First-principles data

formula	space group	method	result
monoclinic YAuSi$_2$	P2$_1$/m	r2SCAN	DOS at the Fermi level (SOC included) 0.16 per eV per atom
monoclinic Cu$_2$Ga$_2$Te$_3$S	C2	r²SCAN+rVV10	electron density-of-states effective mass 0.12 m_e; effective density of states in the conduction band at room temperature 1e+18 cm⁻³; spacing of the two lowest CBs 0.83 eV; m$_h$* 0.45 m_e; m*$_{DOS}$,h 0.62 m_e; valence-band effective DOS at room temperature 1.2e+19 cm⁻³